Simulation summary

Ge2N2O [Cmc21] (on the lattice of Ti2N2O) was studied in DFT (PBEsol), where its compression modulus equals 82 GPa. VMo2WS8 [Imm2, No. 44] (under +1.5% shear between [001] and [010]) was studied in r2SCAN+D3(BJ), where its density of electronic states g(E) within roughly 0.4 eV on either side of the Fermi level equals 0.216 states/eV per atom, its strain energy per atom equals 0.186 meV atom⁻¹ and its σ_shear equals 0.225 GPa. AsTaF8 [Cmmm, No. 65] was studied in PET-MAD-S 1.6+D3(BJ) (machine-learned potential), where its frequency of the lowest Γ-point optical mode (negative values denote imaginary frequencies) equals -206.8 1/cm. TaBiBa2O6 [P4/mmm, No. 123] was studied in MACE-MPA-0 (machine-learned potential), where its volume per atom equals 16.4 Å³/atom. Within r2SCAN meta-GGA, Pt3Ru5 [P-6m2, No. 187] ((0001) in-plane biaxial strain of -1%) is found to have a cell parameter a of 2.699 Å, a c-axis lattice parameter of 17.88 Å, a ρ of 16.06 g cm⁻³, a mean nearest-neighbour (NN) spacing of 2.642 Å, a shortest Ru–neighbor distance in the first coordination shell of 2.596 Å and a longest Ru bond length in the first coordination shell of 2.757 Å. Al3PAsSb [P3m1] was studied in PET-MAD-S 1.6 (machine-learned potential) (remark: without LO-TO splitting), where its highest Γ-point phonon frequency equals 416 1/cm. Within r2SCAN+D3(BJ), Be4I5Br3 [P1] (at 0.5 GPa) is found to have a direction-averaged hole mass mh (harmonic mean) of 2.425 m_e. InAg7O4 [C2/m] was studied in DFT (PBE), where its cell parameter a equals 7.185 Å, its cell length b equals 6.705 Å, its c-axis lattice parameter equals 9.714 Å, its ρ equals 6.705 g cm⁻³, its mean nearest-neighbour (NN) spacing equals 2.110 Å and its β angle of the conventional unit cell equals 98.71 degrees. Within DFT (PBEsol), Ga2AlPAs2 [P3m1] is found to have a C33 of 150.6 GPa, a C44 of 39.08 GPa, a Poisson's ratio (Voigt–Reuss–Hill average) of 0.253, an empirically estimated Vickers hardness of 6.716 GPa, an aggregate compressional wave velocity VP of 5.541 km s⁻¹ and an aggregate shear-wave velocity VS of 3.184 km s⁻¹. Within HSE06 hybrid DFT, a 2D sheet of zirconium nitride bromide (ZrNBr) (both in-plane lattice constants changed by +1%) is found to have an E_vac − E_CBM of 4.30 eV. tungsten(VI) oxide (WO3) [Cmcm, No. 63] (ε_[001] = +1.2%, uniaxial) was studied in DFT (PBE), where its theoretical VBM–CBM gap equals 1.17 eV. Experiment gives unstrained WO3 (P21/c) a band gap of 2.7 eV (indirect). PbGeSeS3 [P1, No. 1] was studied in DFT (PBE), where its direction-averaged hole mass mh (harmonic mean) equals 0.806 m_e.